DFT results

Within PBEsol, La2GaSi3 in Pmm2 is found to have an enthalpy of formation of -0.7 eV/atom.